DFT results

PBEsol+SOC gives Hf2CS MAX phase (P63/mmc) an electronic DOS in a window of about ±0.2 eV centered on the Fermi energy of 0.181 states/eV per atom. G0W0+BSE gives MgO (-0.8% uniaxial strain along [110]) a refractive index at 589 nm including excitonic effects of 1.770. Experimentally, unstrained MgO (Fm-3m) has a refractive index of 1.74 (mean index). HSE06 gives In₂HfY₂ (#71) a computed electronic band gap of 0.00 eV. DD-r2SCANH gives MgSiPSb (#9) a computed electronic band gap of 1.62 eV.